Computed values

Ti4VCo5 in P4/mmm | r2SCAN | log moment slope with log volume 1.69 | hydrostatic bulk modulus 169 GPa
Hf₃As₂ in Pnma | r2SCAN | bulk modulus 143 GPa
Pd2GaAl8 in C2/m | r2SCAN | mean Bader basin volume (Pd) 29.4 Å³ | mean Bader basin volume (Ga) 22.2 Å³ | mean Bader basin volume (Al) 11.4 Å³
Rh8Ir in I4/mmm | r2SCAN | plasma frequency 8.05 eV | rms Fermi velocity 5.43 ×10⁵ m/s | resistivity times mean free path 4.42 ×10⁻¹⁶ Ω m² | lowest plasma frequency 7.92 eV | highest plasma frequency 8.11 eV | resistivity times mean free path along best axis 4.42 ×10⁻¹⁶ Ω m²
Ba2GaBiAs in P21/m | HSE06 | theoretical band gap 0.00 eV
KInPu₂Cl₈ in P2/m | r2SCAN+U | nearest neighbours (Pu–Cl) 2.67 Å | nearest neighbours (K–Cl) 3.06 Å | nearest neighbours (In–Cl) 3.08 Å
Au₃Ga₂Bi₂ in C2/m | r2SCAN | interband ε2 (3 eV) 13 | interband ε2 (5 eV) 5.2
BiOF in Pnma | r2SCAN+rVV10 | electrons per atom (filled shells, F 2p) 5.7 | band centre from the valence band top (filled shells, F 2p) -3.60 eV